{"formula": "PrB₆ (111) on top of hexagonal Si₃N₄ (101̄0)", "xc": "r2SCAN+rVV10", "remark": "this method failed a lab check: work of separation", "work of separation [J m⁻²]": 1.87}
{"formula": "PbS (100) on top of InAs (100)", "xc": "r2SCAN+rVV10", "work of separation [J m⁻²]": 0.705, "shortest interatomic distance across the interface [Å]": 2.75, "interface dipole Δ [eV]": -0.486}